Ru1 Ti1 (Pm-3m), vacancy-mediated Zn diffusion, replacing titanium, with a titanium-site vacancy as its partner / PBEsol on r2SCAN geometries (remark: not checked against measurements; an upper bound; activation energies built on it missed their lab check) / migration energy for three-dimensional diffusion: 2.69 eV / energy of the highest solute–vacancy exchange transition state above the lowest-energy solute–vacancy pair: 2.07 eV
In-Ga-Zn oxide (amorphous, 2:1:3 metal atomic ratio), O atom (bonded to 1 In and 2 Zn; 3.35 Å from the defect) at an O vacancy (charge 0; the missing O was bonded to 3 In; nearest metals In at 1.9 Å, In at 2.0 Å, In at 2.6 Å, Ga at 2.7 Å and Ga at 3.2 Å) / LAK on r2SCAN geometries (remark: such values missed their lab check; a learned potential made the glass) / ¹⁷O quadrupole coupling constant (C_Q): 3.64 MHz
B2 Ta1 (P6/mmm), O interstitial defect (O_{i}), O at its preferred site, with 2 B in its coordination shell / r2SCAN (remark: the real crystal is probably full of vacancies, unlike this ideal one) / net Bader charge of oxygen: -1.68 e / volume of the O atom's Bader basin: 8.1 Å3
In-Ga-Zn oxide (amorphous, 3:1:2 metal atomic ratio), O atom (bonded to 2 In and 2 Ga; 2.71 Å from the defect) at an O vacancy holding one H (charge +1; as H on metal; the missing O was bonded to 3 In and 1 Ga; nearest metals Ga at 1.9 Å, In at 2.2 Å, In at 2.3 Å, In at 2.7 Å and Zn at 3.0 Å) / HSE06 on r2SCAN geometries (remark: such values missed their lab check; a learned potential made the glass) / ¹⁷O quadrupole coupling constant (C_Q): 2.54 MHz